Calculated properties

compound	space group	system	method	remark	result
BInNSb	P3m1	+0.75% isotropic strain within the (11-20) plane	r2SCAN	doubtful: it includes the strain energy of another functional's geometry	total energy per atom referenced to zero strain 0.501 meV/atom
rutile iridium oxide	-	+1.5% isotropic strain within the (001) plane	SCAN	-	density of states N(E) averaged over approximately E_F ± 0.2 eV 0.489 states/eV per atom; total energy per atom referenced to zero strain 6.529 meV/atom; half-trace of the in-plane stress tensor (compression negative) 6.927 GPa
Cu2ZnGeTe4	I-42m	-	HSE06	-	computed minimum direct band gap 0.508 eV
TiSiC2	P-4m2	-	PBE	-	density 3.494 g/cm³; mean nearest-neighbor separation 1.950 angstrom; unit cell dimension a 3.200 angstrom; unit-cell parameter c 4.639 angstrom; average nearest-neighbor distance at the 4-coordinate Ti site 2.034 angstrom